## Al2B4N5Sb in Cm, #8
rVV10 results
volume: 14.5 Å³ per atom